Calculated properties

Calculations on Fm-3m Ni(111) on I4/mmm VNi3(112), fit 2 with r2SCAN+rVV10 yield a work of separation of 5.21 J/m2, a minimum distance across the interface d_min of 2.44 Å and a contact potential Vc of -0.249 eV.
Calculations on the GaAsSb (43.75% Sb)/GaAsSb (62.5% Sb) interface, coherently strained to (001)-oriented InP with HSE06 + spin-orbit coupling yield an electron barrier from GaAs0.5625Sb0.4375 into GaAs0.375Sb0.625 of 0.109 eV, a hole barrier from GaAs0.5625Sb0.4375 into GaAs0.375Sb0.625 of -0.151 eV, a calculated bandgap of GaAs0.5625Sb0.4375 of 0.690 eV and a calculated bandgap of GaAs0.375Sb0.625 of 0.648 eV.
With DFT (r2SCAN), we obtain for CuAu-I GaAlAs2 a net magnetization of 0.00 μB per atom.
With DFT (r2SCAN), we obtain for NaCaSi2 (space group Cmcm) a shear modulus of elasticity of 23 GPa and a Young modulus of 57 GPa.
Calculations on NdZn(100) [Pm-3m] on top of BaTiO3(100) [P4mm] with r2SCAN+rVV10 with HSE06 band edges (remark: this method failed a lab check: a barrier's change between two metals on one substrate; 4f levels left out) yield a Schottky barrier height for electrons of 0.0981 eV and a Schottky barrier height for holes of 3.19 eV.
Calculations on TaN(10-11) [P-6m2]/BaSe3(100) [P-421m], fit 3 with r2SCAN+rVV10 yield a minimum distance across the interface d_min of 2.42 Å and a dipole-induced potential shift at the interface of -0.698 eV.
With r2SCAN+rVV10 with HSE06 band edges, we obtain for Se(10-10) [P3121] deposited on Bi2O2Se(112) [I4/mmm] a hole barrier from Se into Bi2O2Se of 0.0174 eV and an electron barrier from Bi2O2Se into Se of 0.644 eV.
Calculations on LiSr2Ni16 (space group R3m) with DFT (r2SCAN) yield a bulk modulus B0 of 132 GPa.
Calculations on CuBS2(110) [I-42d] deposited on CaO(100) [Fm-3m] with r2SCAN+rVV10 with HSE06 band edges yield a hole barrier from CuBS2 into CaO of -0.606 eV and an electron barrier from CaO into CuBS2 of -3.18 eV.
Calculations on BiOBr/In2Se3-tet bilayer with HSE06 with r2SCAN's spin-orbit shift yield a calculated bandgap of In2Se3-tet of 1.50 eV and a calculated bandgap of BiOBr of 3.08 eV.
Experiment gives the interface of GaSb with AlSb a conduction band offset of 0.487 eV (AlSb's edge is the higher, 300 K) and a valence band offset of 0.4 eV (in size, superlattice, photoemission). Calculations on the GaSb/AlSb interface, coherently strained to (110)-oriented In0.85Ga0.15As with HSE06 + spin-orbit coupling yield an electron barrier from GaSb into AlSb of 0.0630 eV, a hole barrier from GaSb into AlSb of 0.417 eV, a calculated bandgap of GaSb of 0.654 eV and a calculated bandgap of AlSb of 1.13 eV.
With r2SCAN+rVV10, we obtain for Li(111) [Im-3m]/Y5Si3(0001) [P63/mcm] a work of separation of 1.63 J/m2, a minimum distance across the interface d_min of 2.76 Å and a contact potential Vc of 0.495 eV.
With HSE06 + spin-orbit coupling, we obtain for Si/Si0.6875Ge0.3125 on Si(110) an electron barrier from Si into Si0.6875Ge0.3125 of 0.0655 eV, a hole barrier from Si into Si0.6875Ge0.3125 of -0.341 eV, a calculated bandgap of Si of 1.12 eV and a calculated bandgap of Si0.6875Ge0.3125 of 0.848 eV.
Calculations on Ta(110) [Im-3m]/YPt2(110) [Fd-3m] with r2SCAN+rVV10 yield a work of separation of 4.29 J/m2, a minimum distance across the interface d_min of 2.49 Å and a contact potential Vc of 0.575 eV.
With r2SCAN+rVV10, we obtain for Fm-3m NiSi2(110) on Fdd2 Ag2O3(010) a minimum distance across the interface d_min of 1.62 Å and a dipole-induced potential shift at the interface of -1.56 eV.
Calculations on PtTe2/PtSSe bilayer with r2SCAN+rVV10 yield an adhesion energy of 14.6 meV Å⁻², a vertical distance between the layers of 3.62 Å and an interface dipole (ID) of -0.0537 eV.